Simulation summary

| crystal | system | theory | remark | log10 of the reactive sticking coefficient at 300 °C, neglecting site blocking by the layer |
|---|---|---|---|---|
| the reaction Ir(EtCp)(chd)* → Ir(chd)* + (EtCp)* on Ir(111) precovered with 5.6 NH per nm² | 1.61 nm² cell, chd: 1,3-cyclohexadiene | harmonic transition-state theory on r²SCAN+rVV10//rev-vdW-DF2 | the same calculation in rev-vdW-DF2 missed its lab check on clean surfaces' barriers; counts from the reactant's rearranged layer; the top may be too high, as its layer is in a higher form than the reactant's; the search may have missed a lower arrangement of the layer; the path may rise further; only an estimate, as no saddle converged; may be too fast, as any rise to the separated fragments isn't counted | -10.4 |